[DFT (r2SCAN)] B5N2P2As in I-4m2, at 2.5 GPa: volumetric strain = -1.181 %
[DFT (PBEsol)] ordered Sn₀.₅Ge₀.₂Si₀.₃ in R3m, #160, pressure: 3 GPa: volumetric strain = -4.995 %
[DFT (r2SCAN)] RuCoPbO₆ in P312, #149, pressure: 2 GPa: volumetric strain = -3.396 %
[DFT (r2SCAN)] ordered Ga₀.₅Al₀.₅N in R3̄m, #166, pressure: 6 GPa: volumetric strain = -2.180 %
[DFT (r2SCAN)] In₃Ga₅P₂As₆ in R3m, #160, pressure: 3 GPa: volumetric strain = -3.967 %
[DFT (r2SCAN)] Cs2CaH2F2 in I4/mmm, at 4 GPa: volumetric strain = -11.43 %
[DFT (r2SCAN)] Ti₄NbCo₅ in P4/mmm, #123, pressure: 1.5 GPa: volumetric strain = -0.878 %
[r2SCAN+D3(BJ)] fluorine in R3̄m, #166, pressure: 6 GPa (remark: doubtful): volumetric strain = -25.41 %
[DFT (r2SCAN)] Ti₃Fe₂Zn in P4/mmm, #123, pressure: 7.5 GPa: volumetric strain = -3.938 %
[DFT (r2SCAN)] Al₂NP in P3m1, #156, pressure: 3 GPa: volumetric strain = -2.311 %
[DFT (r2SCAN)] In₂Al₃P₂Sb₃ in R3m, #160, pressure: 1 GPa: volumetric strain = -1.637 %
[DFT (r2SCAN)] MgZn₂F₆ in P3̄1m, #162, pressure: 8 GPa: volumetric strain = -6.412 %